First-principles data

compound	system	method	Hirshfeld charge on Ge [e]	Hirshfeld charge on H [e]	partial charge per F atom (Hirshfeld) [e]
gaseous GeHF2⁻	singlet, anion of: difluorogermyl radical	ωB97X-D3(BJ)	-0.07	-0.18	-0.37